With DFT-HSE06, we obtain for the (100) surface of CrAsTe (space group Pca21) (film 6.3 angstroms in thickness) an ionization energy of 5.50 eV. With DFT (LDA), we obtain for MnCrIr6 (space group P-6m2) (remark: doubtful: it includes the strain energy of another functional's geometry) an energy of mixing from CrIr3 and MnIr3 in the P63/mmc structure of -6.667 meV/atom. Calculations on Sr3CaGe2O8 (space group Amm2) with DFT-PBEsol (remark: doubtful: it relaxed to a cell whose proportions differ from the given one's by over 8%) yield a volume of 12.6 Å³ per atom. Calculations on Nb2CuC (space group P63/mmc) with r²SCAN+SOC yield a density of states within about 0.2 eV of the Fermi level of 0.644 states/eV per atom.